DFT results

B4FeW3 [Pmm2, no. 25] was studied in DFT (r2SCAN), where its states at the Fermi level per eV per atom of its element (W 5d) equals 0.32, its states at the Fermi level per eV per atom of its element (Fe 3d) equals 0.72 and its states at the Fermi level per eV per atom of its element (B 2p) equals 0.057. Ca2Sn6Zn3 [Cmcm, no. 63] was studied in DFT (r2SCAN), where its states at the Fermi level per eV per atom of its element (Ca 3d) equals 0.20, its states at the Fermi level per eV per atom of its element (Zn 3d) equals 0.009, its states at the Fermi level per eV per atom of its element (Sn 5s) equals 0.033 and its states at the Fermi level per eV per atom of its element (Sn 5p) equals 0.27. Within DFT (r2SCAN), Fe3Y [R-3m, no. 166] is found to have a states at the Fermi level per eV per atom of its element (Y 4d) of 0.32 and a states at the Fermi level per eV per atom of its element (Fe 3d) of 0.49. S3ScSr2 [P-3m1, no. 164] was studied in DFT (r2SCAN), where its states at the Fermi level per eV per atom of its element (Sr 4d) equals 0.20, its states at the Fermi level per eV per atom of its element (Sc 3d) equals 1.28 and its states at the Fermi level per eV per atom of its element (S 3p) equals 0.035. CuGeSr [I41md, no. 109] was studied in DFT (r2SCAN), where its states at the Fermi level per eV per atom of its element (Sr 4d) equals 0.29, its states at the Fermi level per eV per atom of its element (Cu 3d) equals 0.14, its states at the Fermi level per eV per atom of its element (Ge 4s) equals 0.012 and its states at the Fermi level per eV per atom of its element (Ge 4p) equals 0.74. Ca2Rh3Si [P63/mmc, no. 194] was studied in DFT (r2SCAN), where its states at the Fermi level per eV per atom of its element (Ca 3d) equals 0.34, its states at the Fermi level per eV per atom of its element (Rh 4d) equals 0.69 and its states at the Fermi level per eV per atom of its element (Si 3p) equals 0.59. Ca2FeIrO6 [C2/m, no. 12] was studied in r2SCAN+U, where its states at the Fermi level per eV per atom of its element (Ca 3d) equals 0.030, its states at the Fermi level per eV per atom of its element (Fe 3d) equals 0.17, its states at the Fermi level per eV per atom of its element (Ir 5d) equals 1.32 and its states at the Fermi level per eV per atom of its element (O 2p) equals 0.16. CrIr3Y2 [R-3m, no. 166] was studied in DFT (r2SCAN), where its states at the Fermi level per eV per atom of its element (Y 4d) equals 0.38, its states at the Fermi level per eV per atom of its element (Cr 3d) equals 1.15 and its states at the Fermi level per eV per atom of its element (Ir 5d) equals 0.46.